DFT results

r2SCAN-D4/SMD//B3LYP-D4 gives the aqueous cleavage of the Al-O bond of Al(OH)2(H2O)-OSi(OH)3 (a cluster model of a silicate of Al) by NH3 (3 further explicit waters, etchant at 1 mol/L, a path on which the metal first binds the new group) (remark: this method missed its lab check; includes the metal's uptake of water; the metal may hold too few waters; forms with a further bridge, which can be much lower, were left out) a Gibbs free energy of the first intermediate (bond intact, new non-water ligand on the metal) relative to the separated reactants at 25 °C of -28.2 kJ mol⁻¹.

ωB97M-V/SMD//B3LYP-D4 predicts that the aqueous cleavage of the Zr-N bond of ZrF3-NHZr(OH)3 (a cluster model of the oxidised surface of a nitride of Zr) by H2O2 (keeping its O-O bond) (3 further explicit waters, etchant at 1 mol/L, a path on which the metal first binds the new group) (remark: this method missed its lab check; includes the metal's uptake of water; the metal may hold too few waters; forms with a further bridge, which can be much lower, were left out) has a Gibbs free energy of the first intermediate (bond intact, new non-water ligand on the metal) relative to the separated reactants at 25 °C of -163.4 kJ mol⁻¹, a ΔG of the second intermediate vs. separated reactants (bond intact, new ligand other than H2O on the metal, 25 °C) of -194.2 kJ mol⁻¹ and a ΔG‡ for Zr-N cleavage with H transfer via TS3 measured from the separated reactants at 25 °C of -126.0 kJ mol⁻¹.

PBE0-D3(BJ)/SMD//B3LYP-D4 predicts that HF/H3PO4-induced Si–O scission in Si(OSiH3)2(OH)-OSiH3 (a cluster mimicking SiO2) in aqueous medium (3 further explicit waters, etchant at 1 mol/L, its parts already together, associative path) (remark: this method missed its lab check) has a free energy of intermediate 1 (adduct) at 25 °C with respect to the separated reactants of 37.7 kJ mol⁻¹.

LC-ωPBE-D3(BJ)/SMD//B3LYP-D4 gives the attack of HF(aq) that breaks the Si–N bond of SiF3-N(SiH3)2 (a cluster representing silicon nitride) (6 further explicit waters, etchant at 1 mol/L, associative path) (remark: this method missed its lab check) a free energy of intermediate 1 (adduct) at 25 °C with respect to the separated reactants of -9.0 kJ mol⁻¹, a Gibbs free energy change ΔG on going from the separated reactants to the second TS (Si–O bond formation) at 25 °C of 24.8 kJ mol⁻¹, a Gibbs free energy of the second intermediate (adduct) relative to the separated reactants at 25 °C of 17.2 kJ mol⁻¹, a Gibbs free energy change at 25 °C from the separated reactants to the third transition state (2 H transfers) of 15.3 kJ mol⁻¹, a Gibbs free energy change for forming the third intermediate (adduct) from the isolated reactants at 25 °C of -29.1 kJ mol⁻¹ and a ΔG‡ of TS4 (H transfer) measured from the separated reactants at 25 °C of -22.6 kJ mol⁻¹.

ωB97M-V/SMD//B3LYP-D4 predicts that the attack of HF2⁻(aq) that breaks the Ge–O bond of GeF3-OSi(OH)3 (a cluster representing germanium silicate) (3 further explicit waters, etchant at 1 mol/L, associative path) (remark: this method missed its lab check) has a free energy of intermediate 1 (adduct) at 25 °C with respect to the separated reactants of -65.0 kJ mol⁻¹, a Gibbs free energy change ΔG on going from the separated reactants to the second TS (Ge–O bond formation) at 25 °C of -50.3 kJ mol⁻¹, a Gibbs free energy of the second intermediate (adduct) relative to the separated reactants at 25 °C of -83.9 kJ mol⁻¹, a Gibbs free energy change at 25 °C from the separated reactants to the third transition state (3 H transfers) of -67.9 kJ mol⁻¹, a Gibbs free energy change for forming the third intermediate (adduct) from the isolated reactants at 25 °C of -72.9 kJ mol⁻¹ and a G(TS4) − G(separated reactants) for Ge-O cleavage at 25 °C of -47.0 kJ mol⁻¹.

ωB97M-V/SMD//B3LYP-D4 predicts that the aqueous cleavage of the Ge-O bond of GeF3-OSiH3 (a cluster model of SiGe's oxide) by acid hydrolysis with H3O⁺ (3 further explicit waters, etchant at 1 mol/L, associative path) (remark: this method missed its lab check) has a free energy of intermediate 1 (adduct) at 25 °C with respect to the separated reactants of 17.7 kJ mol⁻¹, a Gibbs free energy change ΔG on going from the separated reactants to the second TS (Ge–O bond formation) at 25 °C of 19.8 kJ mol⁻¹, a Gibbs free energy of the second intermediate (adduct) relative to the separated reactants at 25 °C of -6.4 kJ mol⁻¹, a ΔG‡ for H transfer via TS3 measured from the separated reactants at 25 °C of 13.2 kJ mol⁻¹, a Gibbs free energy change for forming the third intermediate (adduct) from the isolated reactants at 25 °C of -4.5 kJ mol⁻¹ and a Gibbs free energy of the fourth intermediate (adduct) relative to the separated reactants at 25 °C of 2.6 kJ mol⁻¹.